First-principles data

[r2SCAN with HSE06 band edges] wurtzite ZnO [P6_3mc, no. 186], P at the Zn position, in the growth limit that most favours this defect (remark: further charges may be stable): defect formation energy E^f for a mid-gap Fermi level = -1.38 eV
[r2SCAN with HSE06 band edges] Zr3N4 [Pnma], interstitial N (remark: further charges may be stable): PL band width W(300 K) for electron capture by the 0 state = 0.48 eV
[DFT (r2SCAN)] Remeika phase La3Ru4Sn13 (110), top layer a half layer of Ru2Sn, then 3 Sn: γ_surf = 0.95 J/m2
[hybrid DFT (HSE06)] K2 Mo1 O4 (001) [C2/m, no. 12], top layer O, then O and K, from the bulk band edges: E_vac − E_VBM = 7.70 eV